{"compound": "YSeO3F", "space_group": "P21/c", "method": "HSE06", "ΔEf [eV per atom]": -2.47}
{"compound": "AgGe2As3", "space_group": "Cc, monoclinic", "method": "r2SCAN-L", "remark": "doubtful: it includes the strain energy of another functional's geometry", "ΔEf [eV per atom]": 0.04}
{"compound": "Ta4Ru5Zn", "space_group": "P4/mmm", "method": "GGA-PBEsol", "ΔEf [eV per atom]": -0.33}
{"compound": "CaCdC4N4S4", "space_group": "C2, monoclinic", "method": "PBEsol+D3(BJ)", "ΔEf [eV per atom]": -0.19}
{"compound": "TiTe", "space_group": "P4/nmm, tetragonal", "system": "two-dimensional (2D) nanosheet, 1 layer thick", "method": "r2SCAN+D3(BJ)", "ΔEf [eV per atom]": -0.67}
{"compound": "KTl2F7", "space_group": "Cmmm, orthorhombic", "method": "GGA-PBEsol", "ΔEf [eV per atom]": -2.03}
{"compound": "HfZrAg", "space_group": "P4/mmm", "method": "vdW-DF-cx", "remark": "doubtful: it includes the strain energy of another functional's geometry", "ΔEf [eV per atom]": -0.12}
{"compound": "ZnIr2Sn2", "space_group": "P-3m1, trigonal", "method": "SOGGA", "remark": "doubtful: it includes the strain energy of another functional's geometry", "ΔEf [eV per atom]": -0.23}
{"compound": "VMo4Si3", "space_group": "I4/mcm, tetragonal", "method": "r²SCAN", "ΔEf [eV per atom]": -0.48}
{"compound": "Tl5Br4I", "space_group": "I4/mmm, tetragonal", "method": "r²SCAN", "ΔEf [eV per atom]": -1.02}
{"compound": "Nb4Ga2BC", "space_group": "P-31m", "method": "revTPSS", "remark": "doubtful: it includes the strain energy of another functional's geometry", "ΔEf [eV per atom]": -0.62}
{"compound": "Mn2In3", "space_group": "P4/m, tetragonal", "method": "PET-OMat-S (machine-learned potential)", "remark": "not the ground state", "ΔEf [eV per atom]": 0.22}
{"compound": "Cr4Ga", "space_group": "I4/m, tetragonal", "method": "GGA-PBEsol", "ΔEf [eV per atom]": -0.02}
{"compound": "Nb2Sn3S7Se3", "space_group": "Cm, monoclinic", "system": "two-dimensional (2D) nanosheet, 1 layer thick", "method": "rVV10", "ΔEf [eV per atom]": -0.55}
{"compound": "Rh4Al3GaGe2", "space_group": "Cm, monoclinic", "method": "GGA-PBEsol", "ΔEf [eV per atom]": -0.65}
{"compound": "phi-AgIn2", "space_group": "I4/mcm, tetragonal", "method": "r2SCAN+SOC", "remark": "doubtful: it includes the strain energy of another functional's geometry", "ΔEf [eV per atom]": -0.05}
{"compound": "BaGaAl", "space_group": "P-6m2, hexagonal", "method": "r²SCAN", "ΔEf [eV per atom]": -0.44}
{"compound": "BeZn4Te5", "space_group": "I-4, tetragonal", "method": "r²SCAN", "ΔEf [eV per atom]": -0.54}
{"compound": "Fe2Rh8Zn2Sn3Pb", "space_group": "I4/mmm, tetragonal", "method": "MACE-MPA-0 (machine-learned potential)", "ΔEf [eV per atom]": -0.31}
{"compound": "IrPTe", "space_group": "Pca21, orthorhombic", "method": "GGA-PBEsol", "ΔEf [eV per atom]": -0.55}
{"compound": "CdPbP2", "space_group": "I-42d, tetragonal", "method": "HSE06", "ΔEf [eV per atom]": 0.06}
{"compound": "Ti5Ni6Al", "space_group": "Immm", "method": "OFR2", "remark": "doubtful: it includes the strain energy of another functional's geometry", "ΔEf [eV per atom]": -0.43}
{"compound": "LaRhAsO", "space_group": "P4/nmm, tetragonal", "method": "GGA-PBEsol", "ΔEf [eV per atom]": -2.01}
{"compound": "NbNO", "space_group": "C2/m", "method": "GGA-PBEsol", "ΔEf [eV per atom]": -1.84}